Simulation summary

Within an optimally tuned hybrid (PBE-based, with a spin-orbit correction), LiNbO3-type MgSnO3 is found to have a calculated direct–fundamental bandgap difference (optimally tuned hybrid functional) of 0.11 eV.

MgZnTeS (space group R3m) was studied in an optimally tuned hybrid (PBE-based, with a spin-orbit correction), where its calculated direct–fundamental bandgap difference (optimally tuned hybrid functional) equals 0.00 eV.

Within an optimally tuned hybrid (PBE-based, with a spin-orbit correction), smithsonite (ZnCO3) is found to have a calculated direct–fundamental bandgap difference (optimally tuned hybrid functional) of 0.97 eV.

Sc3O3(BO3) (space group Cm) was studied in an optimally tuned hybrid (PBE-based), where its calculated direct–fundamental bandgap difference (optimally tuned hybrid functional) equals 0.06 eV, its tuned short-range exact-exchange admixture equals 25.9 % and its spread of the Wannier function used for tuning equals 1.17 Å².

CuGaSnSe4 (space group I-4) was studied in an optimally tuned hybrid (PBE-based, with a spin-orbit correction), where its calculated direct–fundamental bandgap difference (optimally tuned hybrid functional) equals 0.00 eV.

SrZnSnSe4 (space group Ama2) was studied in an optimally tuned hybrid (PBE-based, with a spin-orbit correction), where its calculated direct–fundamental bandgap difference (optimally tuned hybrid functional) equals 0.00 eV.

MgCdSi2P4 (space group I-4) was studied in an optimally tuned hybrid (PBE-based, with a spin-orbit correction), where its calculated direct–fundamental bandgap difference (optimally tuned hybrid functional) equals 0.00 eV.

Mg3HgSe4 (space group P-43m) was studied in an optimally tuned hybrid (PBE-based, with a spin-orbit correction), where its calculated direct–fundamental bandgap difference (optimally tuned hybrid functional) equals 0.00 eV.

Within an optimally tuned hybrid (PBE-based, with a spin-orbit correction), Hf3SiO8 (space group I-42m) is found to have a calculated direct–fundamental bandgap difference (optimally tuned hybrid functional) of 0.23 eV.

Mg2Ga2Se4S (space group P-3m1) was studied in an optimally tuned hybrid (PBE-based, with a spin-orbit correction), where its calculated direct–fundamental bandgap difference (optimally tuned hybrid functional) equals 0.00 eV.

Within an optimally tuned hybrid (PBE-based, with a spin-orbit correction), CuHg2AlS4 (space group I-4) is found to have a calculated direct–fundamental bandgap difference (optimally tuned hybrid functional) of 0.00 eV.

Within an optimally tuned hybrid (PBE-based, with a spin-orbit correction), Ba2V2O7 (space group P-1) is found to have a calculated direct–fundamental bandgap difference (optimally tuned hybrid functional) of 0.02 eV.

Within an optimally tuned hybrid (PBE-based, with a spin-orbit correction), cubic perovskite BaSnO3 is found to have a calculated direct–fundamental bandgap difference (optimally tuned hybrid functional) of 0.38 eV.

Within an optimally tuned hybrid (PBE-based, with a spin-orbit correction), Cu2GaBS4 (space group I-4) is found to have a calculated direct–fundamental bandgap difference (optimally tuned hybrid functional) of 0.00 eV.

Within an optimally tuned hybrid (PBE-based), beta-NaFeO2-type MgSiN2 is found to have a calculated direct–fundamental bandgap difference (optimally tuned hybrid functional) of 0.46 eV, a tuned short-range exact-exchange admixture of 28.6 % and a spread of the Wannier function used for tuning of 1.31 Å².

wolframite-type ZnWO4 was studied in an optimally tuned hybrid (PBE-based, with a spin-orbit correction), where its calculated direct–fundamental bandgap difference (optimally tuned hybrid functional) equals 0.03 eV.

AgMgGaSe3 (space group Cc) was studied in an optimally tuned hybrid (PBE-based, with a spin-orbit correction), where its calculated direct–fundamental bandgap difference (optimally tuned hybrid functional) equals 0.00 eV.

Mg2HgCdTe4 (space group I-42m) was studied in an optimally tuned hybrid (PBE-based, with a spin-orbit correction), where its calculated direct–fundamental bandgap difference (optimally tuned hybrid functional) equals 0.00 eV.

orthorhombic La2TiO5 was studied in an optimally tuned hybrid (PBE-based, with a spin-orbit correction), where its calculated direct–fundamental bandgap difference (optimally tuned hybrid functional) equals 0.14 eV.

Ca2HfO4 (space group P42/ncm) was studied in an optimally tuned hybrid (PBE-based, with a spin-orbit correction), where its calculated direct–fundamental bandgap difference (optimally tuned hybrid functional) equals 0.00 eV.

beta-Li3PO4 was studied in an optimally tuned hybrid (PBE-based), where its calculated direct–fundamental bandgap difference (optimally tuned hybrid functional) equals 0.13 eV, its tuned short-range exact-exchange admixture equals 38.3 % and its spread of the Wannier function used for tuning equals 1.80 Å².

Within an optimally tuned hybrid (PBE-based), Ca2Ti3O8 (space group C2/m) is found to have a calculated direct–fundamental bandgap difference (optimally tuned hybrid functional) of 0.21 eV, a tuned short-range exact-exchange admixture of 23.5 % and a spread of the Wannier function used for tuning of 1.12 Å².

Within an optimally tuned hybrid (PBE-based, with a spin-orbit correction), hexagonal La2O3 (space group P-3m1) is found to have a calculated direct–fundamental bandgap difference (optimally tuned hybrid functional) of 0.13 eV.

Within an optimally tuned hybrid (PBE-based, with a spin-orbit correction), Zn3Ti2O7 (space group Cmc21) is found to have a calculated direct–fundamental bandgap difference (optimally tuned hybrid functional) of 0.05 eV.